* monoclinic Fe7Co6Ni [P2/m], -1% (001) biaxial strain: MEAM (force field) mean atomic volume 11.6 Å^3/atom
* orthorhombic MoCrO6 [Amm2]: DFT-PBEsol theoretical band-gap energy 1.49 eV
* monoclinic ordered Ge0.25Si0.75 [P2/m]: GFN1-xTB (tight binding) mean atomic volume 22.5 Å^3/atom
* monoclinic CdMnSe2 [Pm], +3% (100) biaxial strain: DFT (LDA) largest atomic spin magnetic moment 4.531 Bohr magnetons, E_strained − E_unstrained 12.30 meV/atom, average in-plane normal stress (+ tensile, − compressive) 2.612 GPa
* orthorhombic Sc3TaO7 [C2221], -0.8% (010) biaxial strain: DFT-PBE directionally averaged hole effective mass (harmonic mean) 1.874 m₀
* orthorhombic ordered Sr0.5Ca0.5ZrO3 [Cmmm]: r2SCAN+D3(BJ)-ATM mean atomic volume 13.5 Å^3/atom
* orthorhombic Li2HOI [Pnma]: LAK electron effective mass m* 0.41 m₀
* Pb5Ge2Si5 [Pmm2]: DFT-PBE theoretical band-gap energy 0.00 eV
* monoclinic ordered Hf0.375Zr0.375Ti0.25O2 [C2], +1% (010) biaxial strain: DFT-PBE E_strained − E_unstrained 2.001 meV/atom, average in-plane normal stress (+ tensile, − compressive) 2.987 GPa
* ScInN2 [Pm], +1.5% uniaxial strain along [100]: LDA (VWN) theoretical direct band gap 1.478 eV
* cubic KCrBr3 [Pm-3m]: DFT-r2SCAN net magnetic moment μ 0.80 μB/atom
* orthorhombic Ag3Ga3Sn2 [Pmm2]: PET-OMAD-S (machine-learned potential) formation enthalpy 0.03 eV per atom